Calculated properties

Crystal, Space group, Functional, Remark, Formation energy per atom [eV per atom]
TiNiP₂S₆, C2, rev-vdW-DF2, -, -0.60
Na₆BiAs, P4/mmm, GGA-PBE, -, -0.36
Mg₆CuSb, Amm2, LDA, doubtful: it includes the strain energy of another functional's geometry, -0.02
anti-Ruddlesden–Popper Ca₄As₂O, -, GGA-PBEsol, -, -1.76
Ti₂N₂O, Cmc2₁, GGA-PBEsol, -, -1.91
Ta₃Mg, Pm3̄n, GGA-PBEsol, -, 0.36
ZrSi₂N₄, P2₁/m, LDA, doubtful: it includes the strain energy of another functional's geometry, -1.61
Cd2ZnS3, Imm2, revPBE+D3(BJ), doubtful: it includes the strain energy of another functional's geometry, -0.73
RuBi2, Pnnm, rev-vdW-DF2, -, 0.21
β-Sn3N4, P63/m, GGA-PBE, doubtful: it includes the strain energy of another functional's geometry, 0.44
AuAg2Sn2, Aea2, r²SCAN, doubtful: it includes the strain energy of another functional's geometry, 0.10
Tl₂MnGeTe₄, I4̄2m, PET-OMat-S (machine-learned potential), -, -0.21
AgAuSc₂O₄, P6̄m2, revPBE, doubtful: it includes the strain energy of another functional's geometry, -2.17
rhombohedral BiAlO₃, -, rSCAN, doubtful: it includes the strain energy of another functional's geometry, -2.34
Ba₂SbTaO₆, P4/mmm, SCAN, doubtful: it includes the strain energy of another functional's geometry, -2.71
Gd2Ni3Si5, Ibam, PBE+U, -, -0.77
ZnGe₂O₅, Cmcm, GGA-PBEsol, -, -1.64
Zn6AlBi, R-3m, PET-MAD-S 1.6 (machine-learned potential), -, 0.12
Ba2ZrSnSe6, P4/mmm, GGA-PBE, -, -1.22
In₂GaAlSe₆, Cm, GGA-PBE, -, -0.55
In₃GaP₄, P4̄3m, SCAN, -, -0.35
Ge₃SSe₂, Immm, GGA-PBEsol, doubtful: it includes the strain energy of another functional's geometry, -0.25
PdCoGe, P6₃/mmc, MACE-MPA-0 (machine-learned potential), not the ground state, -0.12
HfW₂NbO₈, P2/m, AM05, -, -2.39